Compound & Functional & Remark & Result \\
\hline
Pm-3m HoHg(110) on I4/m Nb5Se4(110) & r2SCAN+rVV10 & - & interface separation energy 1.71 J m-2; shortest distance across the interface 2.77 Å; contact potential difference (CPD) 0.147 eV \\
Fm-3m NdN(100) on Fm-3m CaSe(100) & r2SCAN+rVV10 & - & interface separation energy 0.531 J m-2; shortest distance across the interface 2.76 Å; dipole potential step across the interface -0.223 eV \\
hexagonal Ti(0001)/trigonal CaSb2O6(11-20) interface & r2SCAN+rVV10 & this method failed a lab check: work of separation & interface separation energy 5.55 J m-2 \\
cubic Pt(111)/cubic Cs2TeCl6(111) interface & r2SCAN+rVV10 & this method failed a lab check: work of separation & interface separation energy 0.492 J m-2 \\